First-principles data

orthorhombic Zn2NBr (space group Pna2_1, #33) by r2SCAN → hole eff. mass (a direction) 0.72 m0, effective hole mass parallel to b 1.4 m0, hole effective mass along the c axis 30 m0
monoclinic Pu2NBr3 (space group C2/m, #12) by r2SCAN+rVV10 → effective hole mass parallel to b 2.0 m0, hole mass 14° off the ab-plane normal 18 m0
monoclinic La2AgS4 (space group P2_1/c, #14) by r2SCAN → hole mass 3° off the ab-plane normal 2.0 m0, effective hole mass parallel to b 2.2 m0, hole effective mass mh* at 3° from [100] 2.4 m0
trigonal RbHgScF6 (space group P312, #149) by r2SCAN → hole effective mass in the ab plane 10 m0
LiHI (space group Immm) by r2SCAN+rVV10 → hole effective mass along the c axis 0.76 m0, hole eff. mass (a direction) 2.8 m0, effective hole mass parallel to b 3.0 m0
orthorhombic Gd2US5 (space group Pnma, #62) by r2SCAN → effective hole mass parallel to b 1.1 m0, hole effective mass along the c axis 6.8 m0, hole eff. mass (a direction) 22 m0
monoclinic C5H8N2O4S (space group P2_1/c, #14) by r2SCAN+rVV10 → effective hole mass parallel to b 3.9 m0, hole effective mass mh* at 15° from [100] 18 m0, hole mass 15° off the ab-plane normal 28 m0
rhombohedral SnGe7Te8 (space group R3m, #160) by r2SCAN+rVV10 → hole effective mass in the ab plane 0.15 m0, hole effective mass along the c axis 0.080 m0
tetragonal Hf2ON2 (space group I4/mmm, #139) by r2SCAN → hole effective mass in the ab plane 0.43 m0
tetragonal silver zinc phosphate (AgZnPO4) (space group I-4, #82) by r2SCAN → hole effective mass in the ab plane 5.3 m0, hole effective mass along the c axis 5.7 m0
hexagonal Cs5CuP2 (space group P6_3/mmc, #194) by r2SCAN+rVV10 → hole effective mass in the ab plane 2.4 m0, hole effective mass along the c axis 1.3 m0
CaCo4(TeO3)4Cl2 (space group C2/c) by r2SCAN+U+rVV10 → hole effective mass along [101] 4.5 m0, effective hole mass parallel to b 5.5 m0
monoclinic RbPuTiBr6 (space group Cc, #9) by r2SCAN+U+rVV10 → hole eff. mass (a direction) 12 m0, effective hole mass parallel to b 23 m0
orthorhombic BaIn2Te2Se2 (space group Cccm, #66) by r2SCAN+rVV10 → hole effective mass along the c axis 0.40 m0, hole eff. mass (a direction) 1.5 m0, effective hole mass parallel to b 4.6 m0
rhombohedral RbTlAl2Cl8 (space group R-3, #148) by r2SCAN+rVV10 → hole effective mass in the ab plane 3.5 m0, hole effective mass along the c axis 34 m0
Fr2Mg3H8 (space group C2/m) by r2SCAN → effective hole mass parallel to b 0.78 m0, mh* at 22° from [10−1] 2.4 m0, mh* at 29° from [101] 3.3 m0